Calculated properties

| Compound | Case | Method | Remark | Result |
|---|---|---|---|---|
| asymmetric 43.1° grain boundary (3 -15 5)/(13 -9 3) (Σ37) in fluorite CoSi2 | - | r²SCAN + Landauer transport | this method missed its lab check on pure metals' clean boundaries | specific resistance 2.92 fΩ m²; mean electron reflection probability (incident from the (3 -15 5) grain) 70.0 %; mean electron reflection probability (incident from the (13 -9 3) grain) 70.2 %; Landauer conductance per area 0.2398 ×10¹⁵ S/m² |
| bare Cu(111) | (cyclopentadienyl)tris(dimethylamido)hafnium adsorbed on a full inhibitor layer of iodoethane (bound by EtI → C2H5* + I*; 2.7 per nm²), less one molecule per cell,, 1.48 nm² cell, gas at 10 Pa | transition-state theory on optB88-vdW//r²SCAN+rVV10 | not checked against measurements; with estimated vibrations | log10 of the equilibrium fractional coverage by the intact molecule, ignoring reactions (250 °C) -4.2 |
| rock salt LaSe | at the r2SCAN equilibrium geometry | DFT (PBEsol) | without dispersion, so weakly bound layers or chains may lie too far apart | mean Fermi velocity 6.95 ×10⁵ m/s |
| SiO₂ on 4H-SiC(0001) and (000-1) | C atom (bonded to 1 C at 1.66 Å and 3 Si at 1.92 to 1.93 Å; bonded to the added C; 5.8 Å into the 4H-SiC from the interface at the C face (000-1) of 4H-SiC) at C on Si's site (charge 0; 6.4 Å into the 4H-SiC from the interface at the C face (000-1) of 4H-SiC) in a stack | HSE06 hybrid DFT | one small model of the interface | intrinsic-atomic-orbital (IAO) charge of C (ground state) -0.77 e |
| oxygen vacancy in amorphous Ga–Zn–O (Ga:Zn = 1:2) | structure 3, 156 atoms per cell, EF = EC, μ = ½E(O₂) | HSE06 hybrid DFT | a learned potential made the glass; not checked against measurements; corrected for the glass's own relaxation | lowest formation energy plus long-range migration barrier (charge +2) 4.63 eV |
| near-interfacial nitrogen vacancy in the Si₄O₅N₂/Si(001) system | layer: amorphous Si₄O₅N₂, distance from interface 1: 2.1 Å, bonded atoms: 3 Si | HSE06 hybrid DFT | one site in one model; the defect moves or rebonds away from this site; this method missed its lab check | isotropic Si-29 hyperfine coupling of the atom with the most spin (charge state 0) -440.8 MHz |
| pristine Ru(0001) | ordered monolayer of the thiol C12H23F3S (R-SH → RS* + ½ H2, R = 12,12,12-trifluorododecyl) | BEEF-vdW on rev-vdW-DF2 geometries | not checked against measurements; a small difference, which magnifies errors | reaction energy per added molecule (on going from 3.17 to 3.97 per nm², negative if favourable) -2.7 eV; reaction energy per added molecule (on going from 3.97 to 4.54 per nm², negative if favourable) -2.0 eV |
| second transition state in the aqueous cleavage of the B-F bond of [B(OH)3-F]⁻ by OH⁻ | 3 further explicit waters, etchant at 1 mol/L, dissociative path; at this point: B-O forms and H transfer | ωB97M-V/SMD//B3LYP-D4 | continuum solvation is poor at so high a charge | intrinsic atomic orbital charge on the central B 0.90 e; intrinsic atomic orbital charge on the leaving F -0.74 e; B-O Wiberg bond order (forming bond) 0.31 |
| pair of neutral Se and Kr atoms in vacuum | lowest state identified, atoms colliding head-on, vs. initial relative kinetic energy | scalar-relativistic PBE0 | not checked against measurements | distance of closest approach (at 1 eV) 2.444 Å; distance of closest approach (at 3 eV) 1.974 Å; distance of closest approach (at 10 eV) 1.677 Å; distance of closest approach (at 30 eV) 1.412 Å; distance of closest approach (at 100 eV) 1.113 Å; distance of closest approach (at 300 eV) 0.846 Å |
| a-InGaZnO₄ obtained at a quenching rate of 270 K ps⁻¹ | O atom (bonded to 1 In and 2 Zn; to 1 In and 3 Zn without the defect; 3.55 Å from the defect) at an O vacancy holding two H (charge +2; as one H on metal and a hydroxyl; the missing O was bonded to 2 In, 1 Ga and 1 Zn; nearest metals Ga at 1.7 Å, Zn at 2.2 Å, In at 2.3 Å, In at 2.3 Å and In at 3.7 Å) | HSE06 on r²SCAN geometries | such values missed their lab check; a learned potential made the glass | quadrupole coupling C_Q of ¹⁷O 4.58 MHz |
| ML SnSe₂/ML In₂S₃ vdW heterostructure (In₂S₃ in the polar α-In₂Se₃ phase) | 1x1 on 1x1, misfit strain in the polar layer, its P away from SnSe₂, 6-coordinate side at the interface | r²SCAN+rVV10 | not checked against measurements | valence band offset (SnSe2's edge minus the polar layer's) 0.968 eV; valence band edge of SnSe2 relative to the vacuum below the polar layer -4.734 eV; conduction band offset (SnSe2's edge minus the polar layer's) 0.395 eV; conduction band edge of SnSe2 relative to the vacuum below the polar layer -3.615 eV |
| gaseous SeI4⁻ | doublet, rearranged, anion of: selenium tetraiodide | ωB97X-D3(BJ) | - | shortest Se-I distance 2.541 Å |
| α-cristobalite SiO₂(101) with 4.9 single Si-OH groups per nm² | reaction O-Zr(C5H5)(NMe2)2* + H → O-Zr(C5H5)(NMe2)* + HNMe2 (ligand's removal by a hydrogen atom; following O-H* + ZrCp(NMe2)3 → O-Zr(C5H5)(NMe2)2* + HNMe2; the grafted Zr is bonded to one O of the surface), in-plane supercell area 1.63 nm² | r²SCAN+rVV10 | not checked against measurements; other bonds change too | reaction energy (from the separated reactants to the separated products) -0.73 eV; reaction energy (from the separated reactants to the adsorbed products, before desorption) -1.94 eV; desorption energy of the gaseous product 1.20 eV |
| amorphous InGaZnO_x (In/Ga/Zn molar ratio 1/1/4) | O atom (neighbours Ga at 1.89 Å (which has 4 O), Zn at 2.03 Å (4 O), Ga at 2.15 Å (5 O), In at 2.17 Å (5 O)), no defects, quench #3, broadening = 1 eV, energy calibrated to expt. ZnO peak | r²SCAN with a full core hole | not checked against measurements; a learned potential made the glass | peak cross-section of the O K-edge absorption (1st of 4 peaks) 1.15 Mb; peak cross-section of the O K-edge absorption (2nd of 4 peaks) 0.87 Mb; peak cross-section of the O K-edge absorption (3rd of 4 peaks) 0.68 Mb; peak cross-section of the O K-edge absorption (4th of 4 peaks) 0.43 Mb |
| amorphous InGaZnO_x (In/Ga/Zn molar ratio 4/1/1) | Ga atom (neighbours O at 1.80, 1.86 and 1.87 Å; nearest metal Zn at 3.00 Å; 2.33 Å from the defect) with the most spin in its sphere at an O vacancy holding one H (charge 0; as H on metal; the missing O was bonded to 2 In, 1 Ga and 1 Zn; nearest metals Zn at 2.0 Å, In at 2.3 Å, In at 2.3 Å, Ga at 2.3 Å and Ga at 3.3 Å) | HSE06 on r²SCAN geometries | not checked against measurements; a learned potential made the glass; it may ionize in a larger cell; this method's Ga and In couplings were 30 to 70% too small in two measured radicals; the isotropic part lacks core polarization; this form is never the stable one in HSE06 | isotropic ⁶⁹Ga hyperfine coupling 1002 MHz; principal ⁶⁹Ga hyperfine value (smallest in size) 952 MHz; principal ⁶⁹Ga hyperfine value (middle in size) 956 MHz; principal ⁶⁹Ga hyperfine value (largest in size) 1096 MHz |
| O vacancy near the interface of a SiO₂ layer on the polar faces of GaN | GaN(000-1)/a-SiO₂, N face, interface 2, 2.7 Å into a-SiO₂, site coordinated by 2 Si | HISS | one site in one model; one charge is only metastable; not converged with the cell's size; the same calculation in HSE06 missed its lab check | transition level above valence band of GaN (+2/+1) 4.30 eV |
| fluorine substituting for oxygen in amorphous indium zinc oxide with In:Zn = 1:1 | O site originally coordinated by two Zn (1.86, 1.88 Å) and one In (2.07 Å), Fermi level at the CBM, referenced to ½F₂ and ½O₂ | HSE06 (relaxed in HSE06) | a learned potential made the glass; not checked against measurements; one site in one model | formation energy (charge +1) -0.88 eV; formation energy (charge -1) 0.28 eV |
| amorphous-phase Ta₂O₅ | one H2 molecule, lowest-energy site in one cell, centered 2.4 Å from the nearest atom of the pristine glass, shortest contact H–O 2.21 Å | rev-vdW-DF2 on r²SCAN+rVV10 geometries | not checked against measurements; a learned potential made the glass | solution energy (from the free gas, negative if bound) 0.08 eV |
| amorphous Al₂O₃ surface bearing 7.2 OH groups per nm² | reaction O-H* + BuCCH → O-(BuCCH·H)* (BuCCH = 1-hexyne), in-plane cell area 1.11 nm² | HSE06-D3(BJ)//r²SCAN+rVV10 | r2SCAN+rVV10 missed its lab check on barriers; includes a surface proton's move; one patch of a glass that a learned potential made; other bonds change too; the slab has a lower form | activation barrier (from the adsorbed state) 1.55 eV |
| amorphous HfO₂ surface bearing 6.7 OH groups per nm² | reaction O-H* + HfCp2Me2 → O-Hf(C5H5)Me2* + CpH (HfCp2Me2 = bis(cyclopentadienyl)dimethylhafnium) at a full inhibitor layer of acetylacetone (enol) (bound by Hacac + OH* → C5H7O2* + H2O; 3.3 per nm²), in-plane cell area 1.19 nm² | ωB97M-V//r²SCAN+rVV10 | not checked against measurements; from a constrained structure, not a true saddle; one patch of a glass that a learned potential made | transition-state energy (relative to the separated reactants) 3.54 eV; activation barrier (from the adsorbed state) 4.30 eV; shift of the transition-state energy by the inhibitor (inhibited less uninhibited surface, each at its best site) 3.50 eV |
| gas-phase reaction NiF2 + H2 → NiHF + HF | - | ωB97M-V//PBE0-D3(BJ) | not checked against measurements; the saddle lies below the separated products; oxidative addition wasn't searched | activation enthalpy at 298 K (one step, from separated reactants) 75.5 kJ/mol; Gibbs energy of activation at 298 K and 1 bar (one step, from separated reactants) 102 kJ/mol; Gibbs energy of activation at 500 K and 1 bar (one step, from separated reactants) 122 kJ/mol; Gibbs energy of activation at 700 K and 1 bar (one step, from separated reactants) 143 kJ/mol |
| Mg/Ti co-doped rocksalt GaN with 4.17% Mg and 4.17% Ti on the cation sites | unstressed, disorder represented by a single Ga₄₄Mg₂Ti₂N₄₈ quasirandom cell | r²SCAN+rVV10 | this method missed its lab check | energy relative to the wurtzite phase 773.5 meV per formula unit |
| amorphous-phase Hf₂Si₂O₅N₂ | reaction Si-O + HF → Si-F + H-O of one molecule with one Si-O bond, site selected for a low-energy activated complex, Si–O distance 1.62 Å, first shell of 3 O and 1 N for the attacked Si and 2 Si for the leaving O, Si–O–Si = 132° | r²SCAN+rVV10 | this method missed its lab check on reaction energies; a learned potential made the glass; other bonds change too; the search is unsure in glasses with a metal; the molecule splits at another bond first; the attacked bond doesn't fully break | free energy of reaction (each gas at 1 bar, 25 °C) -0.41 eV; free energy of reaction (each gas at 1 bar, 400 °C) 0.17 eV; free energy of reaction (each gas at 1 bar, 900 °C) 0.93 eV |
| gas-phase electron-impact dissociative ionization e + SO(OH)₂ → SO(OH)⁺ + OH + 2e | parent molecule: sulfurous acid | B2GP-PLYP-D3(BJ)//ωB97X-D3(BJ) | not checked against measurements | thermochemical threshold energy at 0 K 11.81 eV |